Calculated properties

Q: What does DFT (r2SCAN) give for Au2YCa (space group No. 38)?
A: The plasma frequency is 3.97 eV, the rms Fermi velocity is 5.46 ×10⁵ m/s, the resistivity times mean free path is 18.4 ×10⁻¹⁶ Ω m², the lowest plasma frequency is 3.27 eV, the highest plasma frequency is 4.55 eV and the resistivity times mean free path along best axis is 15.1 ×10⁻¹⁶ Ω m².

Q: What does DFT (r2SCAN) give for Al2In3La2 (space group No. 12)?
A: The plasma frequency is 3.37 eV, the rms Fermi velocity is 5.48 ×10⁵ m/s, the resistivity times mean free path is 25.4 ×10⁻¹⁶ Ω m², the lowest plasma frequency is 2.31 eV, the highest plasma frequency is 3.79 eV and the resistivity times mean free path along best axis is 19.8 ×10⁻¹⁶ Ω m².

Q: What does DFT (r2SCAN) give for Ba3Sr3ZnIn2 (space group P-62m)?
A: The plasma frequency is 2.05 eV, the rms Fermi velocity is 2.68 ×10⁵ m/s, the resistivity times mean free path is 35.7 ×10⁻¹⁶ Ω m², the lowest plasma frequency is 1.45 eV, the highest plasma frequency is 2.89 eV and the resistivity times mean free path along best axis is 21.4 ×10⁻¹⁶ Ω m².

Task: estimate the DFT (r2SCAN) result for AuTh (space group No. 63).
Answer: plasma frequency 3.90 eV, rms Fermi velocity 4.37 ×10⁵ m/s, resistivity times mean free path 15.9 ×10⁻¹⁶ Ω m², lowest plasma frequency 3.13 eV, highest plasma frequency 4.36 eV and resistivity times mean free path along best axis 13.3 ×10⁻¹⁶ Ω m²

Q: What does DFT (r2SCAN) give for ordered Ta0.5Nb0.5VNi (space group No. 38)?
A: The plasma frequency is 2.08 eV, the rms Fermi velocity is 1.72 ×10⁵ m/s, the resistivity times mean free path is 20.7 ×10⁻¹⁶ Ω m², the lowest plasma frequency is 1.89 eV, the highest plasma frequency is 2.42 eV and the resistivity times mean free path along best axis is 16.0 ×10⁻¹⁶ Ω m².

Task: estimate the DFT (r2SCAN) result for La2Pt3AuSn4 (space group P-4m2).
Answer: plasma frequency 4.68 eV, rms Fermi velocity 6.96 ×10⁵ m/s, resistivity times mean free path 16.0 ×10⁻¹⁶ Ω m², lowest plasma frequency 3.86 eV, highest plasma frequency 5.04 eV and resistivity times mean free path along best axis 13.9 ×10⁻¹⁶ Ω m²

Q: What does DFT (r2SCAN) give for Ga2Ni6Tm3 (space group No. 229)?
A: The plasma frequency is 2.23 eV, the rms Fermi velocity is 2.30 ×10⁵ m/s and the resistivity times mean free path is 26.0 ×10⁻¹⁶ Ω m².

Task: estimate the DFT (r2SCAN) result for Ir2Mn (space group No. 62).
Answer: plasma frequency 2.66 eV, rms Fermi velocity 2.33 ×10⁵ m/s, resistivity times mean free path 17.9 ×10⁻¹⁶ Ω m², lowest plasma frequency 2.14 eV, highest plasma frequency 3.46 eV and resistivity times mean free path along best axis 11.2 ×10⁻¹⁶ Ω m²

Task: estimate the DFT (r2SCAN) result for GaRh2LaP (space group No. 129).
Answer: plasma frequency 4.08 eV, rms Fermi velocity 4.18 ×10⁵ m/s, resistivity times mean free path 13.3 ×10⁻¹⁶ Ω m², lowest plasma frequency 3.73 eV, highest plasma frequency 4.24 eV and resistivity times mean free path along best axis 12.0 ×10⁻¹⁶ Ω m²

Task: estimate the DFT (r2SCAN) result for GaSrN (space group No. 129).
Answer: plasma frequency 3.41 eV, rms Fermi velocity 6.97 ×10⁵ m/s, resistivity times mean free path 31.2 ×10⁻¹⁶ Ω m², lowest plasma frequency 1.98 eV, highest plasma frequency 3.94 eV and resistivity times mean free path along best axis 24.8 ×10⁻¹⁶ Ω m²

Q: What does DFT (r2SCAN) give for Zn3Ni2 (space group No. 123)?
A: The plasma frequency is 5.35 eV, the rms Fermi velocity is 5.52 ×10⁵ m/s, the resistivity times mean free path is 10.4 ×10⁻¹⁶ Ω m², the lowest plasma frequency is 4.73 eV, the highest plasma frequency is 5.63 eV and the resistivity times mean free path along best axis is 8.93 ×10⁻¹⁶ Ω m².

Task: estimate the DFT (r2SCAN) result for Sr2IrPtIn4 (space group Amm2).
Answer: plasma frequency 3.90 eV, rms Fermi velocity 5.85 ×10⁵ m/s, resistivity times mean free path 19.6 ×10⁻¹⁶ Ω m², lowest plasma frequency 3.01 eV, highest plasma frequency 4.30 eV and resistivity times mean free path along best axis 16.6 ×10⁻¹⁶ Ω m²

Task: estimate the DFT (r2SCAN) result for ReTaSi (space group No. 189).
Answer: plasma frequency 2.92 eV, rms Fermi velocity 2.51 ×10⁵ m/s, resistivity times mean free path 16.9 ×10⁻¹⁶ Ω m², lowest plasma frequency 2.35 eV, highest plasma frequency 3.82 eV and resistivity times mean free path along best axis 12.1 ×10⁻¹⁶ Ω m²

Task: estimate the DFT (r2SCAN) result for HfZnSi (space group Pnma).
Answer: plasma frequency 2.61 eV, rms Fermi velocity 5.23 ×10⁵ m/s, resistivity times mean free path 42.2 ×10⁻¹⁶ Ω m², lowest plasma frequency 2.51 eV, highest plasma frequency 2.69 eV and resistivity times mean free path along best axis 39.3 ×10⁻¹⁶ Ω m²

Q: What does DFT (r2SCAN) give for LaMgZnGe2 (space group I-4m2)?
A: The plasma frequency is 4.76 eV, the rms Fermi velocity is 6.75 ×10⁵ m/s, the resistivity times mean free path is 15.7 ×10⁻¹⁶ Ω m², the lowest plasma frequency is 3.45 eV, the highest plasma frequency is 6.64 eV and the resistivity times mean free path along best axis is 8.66 ×10⁻¹⁶ Ω m².

Task: estimate the DFT (r2SCAN) result for ZnPt8Ba3 (space group No. 160).
Answer: plasma frequency 3.59 eV, rms Fermi velocity 5.52 ×10⁵ m/s, resistivity times mean free path 21.8 ×10⁻¹⁶ Ω m², lowest plasma frequency 3.50 eV, highest plasma frequency 3.63 eV and resistivity times mean free path along best axis 21.2 ×10⁻¹⁶ Ω m²